Calculated properties

BaLa₂ZnS₅ (space group I4/mcm), vanadium-for-zinc substitution, optimal growth conditions for forming the defect
functional: r2SCAN with HSE06 band edges
remark: further charges may be stable
defect formation energy at the valence band maximum (q = +3): -1.95 eV
defect formation energy at the valence band maximum (q = +2): -1.60 eV
defect formation energy at the valence band maximum (q = +1): -0.79 eV
defect formation energy at the valence band maximum (q = 0): 0.68 eV

TiNb3O6 (space group R-3), C on O's site, site 18f at 0.03 0.21 0.67, in the growth that favours it most
functional: r2SCAN with HSE06 band edges
defect formation energy at the valence band maximum (q = -2): 3.98 eV

BiRuSe (space group P2₁/c), oxygen-for-selenium substitution, optimal growth conditions for forming the defect
functional: r2SCAN with HSE06 band edges
remark: further charges may be stable
defect formation energy at the valence band maximum (q = 0): 2.20 eV
defect formation energy at the valence band maximum (q = -1): 3.19 eV
defect formation energy at the valence band maximum (q = -2): 4.27 eV

Na₂S₂O₃ (space group P2₁/c), sulfur vacancy, crystallographic site 4e at (0.29, 0.1, 0.48), synthesis conditions most favoring the defect
functional: r2SCAN with HSE06 band edges
defect formation energy at the valence band maximum (q = +1): -0.10 eV
defect formation energy at the valence band maximum (q = 0): 0.82 eV
defect formation energy at the valence band maximum (q = -1): 5.13 eV
defect formation energy at the valence band maximum (q = -2): 9.52 eV